Calculated properties

formula	symmetry	system	method	remark	result
ordered Ta0.5Nb0.5Si	R-3m	at 8 GPa	PBEsol	-	density of states within about 0.2 eV of the Fermi energy 0.616 states/eV per atom; average electron speed at the Fermi level 5.162 10⁵ m/s
intermetallic Co6PtNi	P-6m2	-	EAM (force field)	-	V/N 11.4 A^3/atom
ordered PdSe0.5Te0.5	-	sheet	PBEsol	doubtful	work function 4.66 eV
intermetallic HgNb2	P6_3/mmc	on the lattice of MgNb2	PW91	-	density of states within about 0.2 eV of the Fermi energy 0.597 states/eV per atom